crystal; space group; system; theory; remark; result
ordered HfPtSe₂.₅Te₁.₅; No. 6; neutral interstitial fluorine, supercell size: 24 atoms, reference: pure elements; r²SCAN+D3(BJ)+SOC; doubtful: it includes the strain energy of another functional's geometry; E_form -2.18 eV
intermetallic YNi₂CuGa₄; No. 166; (101̄0) surface plane, 3.5 Å thin film; DFT (r2SCAN); doubtful: the cells may differ in a second way, such as a distortion that only some of them made, so their differences needn't come from the stated change; work function φ 4.28 eV